Crystal & Space group & Theory & Shear modulus [GPa] & Young's modulus [GPa] & observed \\
\hline
ordered Mg0.5Hg0.5Sb & P2_1/c & r²SCAN & 18 & 48 & - \\
Mn5Si3-type Zr5Si3 & - & r²SCAN & 88 & 217 & Young's modulus 220 GPa \\